DFT results

ωB97M-V//PBE0-D3(BJ) gives the gas-phase reaction VI4 + NH3 → VI3(NH2) + HI (remark: not checked against measurements) a Gibbs energy of reaction at 500 K and 1 bar of 14 kJ/mol and a Gibbs energy of reaction at 700 K and 1 bar of 7 kJ/mol.